Computed values

Compound & Symmetry & Method & Remark & E$_f$ [eV per atom] \\
\hline
Ga$_6$Al$_2$As$_7$Sb & Cm, no. 8 & r²SCAN & - & -0.4 \\
Ta2Mo2C3 & C2/m & AM05 & doubtful: it includes the strain energy of another functional's geometry & -0.5 \\
Ba2Mg6Si2Ge & Amm2 & LDA & doubtful: it includes the strain energy of another functional's geometry & -0.3 \\
Ga$_3$NP$_2$ & Imm2, no. 44 & PET-OMAD-S (machine-learned potential) & - & -0.4 \\
Ca$_4$Zn$_3$Sn & R$\bar{3}$m, no. 166 & PET-MAD-S 1.6 (machine-learned potential) & - & -0.4 \\
MnAsSe & P2$_1$/c, no. 14 & PET-OMat-S (machine-learned potential) & - & -0.3 \\
CsCuZnSe$_2$ & Cmme, no. 67 & SCAN+rVV10 & - & -0.8 \\
Ca2Al3 & Fdd2 & HSE & doubtful: it includes the strain energy of another functional's geometry & -0.3 \\
TaW$_2$MoN$_4$ & P$\bar{6}$m2, no. 187 & vdW-DF2 & doubtful: it includes the strain energy of another functional's geometry & -0.3 \\
Si$_2$GeC$_2$ & Cm, no. 8 & MS2 & doubtful: it includes the strain energy of another functional's geometry & 0.1 \\
Y$_2$Ag$_2$Sn & P4/mbm, no. 127 & r²SCAN & - & -0.5 \\
Rb$_4$K$_2$AsBi & P3m1, no. 156 & MACE-MPA-0 (machine-learned potential) & - & -0.3 \\